Computed values

At the HSE06 hybrid DFT level, a Ga atom (bonded to 4 N at 1.86 to 2.00 Å; 1.9 Å from the defect's centre; 1.6 Å into the Al0.25Ga0.75N from the interface at the N face (000-1) of Al0.25Ga0.75N) at an N dangling bond (backed by three Ga) (charge -1; 1.0 Å into the Al0.25Ga0.75N from the interface at the N face (000-1) of Al0.25Ga0.75N) in a stack of Al0.25Ga0.75N(0001)–Al2O3 interface structure (remark: one small model of the interface; the glass has partly ordered) shows an intrinsic-atomic-orbital (IAO) charge of Ga (ground state) of 0.84 e.